DFT results

At the PBEsol with a finer k-mesh on r2SCAN+rVV10 geometries level, a hexagonal wurtzite Al0.67Sc0.33N(0001) slab between the Ti-terminated (111) surfaces of two TiN electrodes shorted together (8 cation planes thick, ordered alloy with zigzag chains of the rarer cation, rock-salt TiN strained to fit the film, abrupt single-domain model, with 1/3 N removed and 1/3 O added for each outermost cation at its top interface, polarized toward the top interface) (remark: the same calculation in HSE06 missed its lab check; the electrode is strained by up to 5.6%) shows a φBn at the interface where P points from the electrode into the film of 0.47 eV, an electron Schottky barrier height with polarization pointing toward the interface of 0.65 eV, a hole Schottky barrier height with polarization pointing away from the interface of 2.35 eV and a Φp (P pointing toward the interface) of 2.17 eV.

At the r2SCAN+rVV10 level, a short-circuited Ru(0001)/wurtzite Al0.67Sc0.33N(0001)/Ru(0001) capacitor (8 cation planes thick, ordered alloy with zigzag chains of the rarer cation, hcp Ru strained to fit the film, abrupt single-domain model, with 1/3 N added for each outermost cation at its top interface, polarized toward the top interface) (remark: the same calculation in HSE06 missed its lab check) shows a φBn at the interface where P points from the electrode into the film of 1.41 eV, an electron Schottky barrier height with polarization pointing toward the interface of 1.90 eV, a hole Schottky barrier height with polarization pointing away from the interface of 1.92 eV and a Φp (P pointing toward the interface) of 1.43 eV.

At the RPBE on r2SCAN+rVV10 geometries level, an MFM capacitor at 0 V (ferroelectric: Pca21 Hf0.5Zr0.5O2 (111), both electrodes: Pt (111)) (6 cation planes thick, ordered alloy, fcc Pt strained to fit the film, abrupt single-domain model, polarization counted from cubic fluorite, with 1/2 H added for each outermost cation at its top interface, polarized toward the top interface) (remark: the same calculation in HSE06 missed its lab check; an electrode reconstructed) shows a φBn at the interface where P points from the electrode into the film of 2.15 eV, an electron Schottky barrier height with polarization pointing toward the interface of 1.94 eV, a hole Schottky barrier height with polarization pointing away from the interface of 1.99 eV and a Φp (P pointing toward the interface) of 2.20 eV.

According to RPBE on r2SCAN+rVV10 geometries, a hexagonal wurtzite AlN(0001) slab between the Ti-terminated (111) surfaces of two TiN electrodes shorted together (8 cation planes thick, rock-salt TiN strained to fit the film, abrupt single-domain model, with 1/3 N removed for each outermost cation at its top interface, polarized toward the top interface) (remark: the same calculation in HSE06 missed its lab check; sensitive to spin) has a φBn at the interface where P points from the electrode into the film of 1.85 eV, an electron Schottky barrier height with polarization pointing toward the interface of 1.61 eV, a hole Schottky barrier height with polarization pointing away from the interface of 2.48 eV and a Φp (P pointing toward the interface) of 2.73 eV.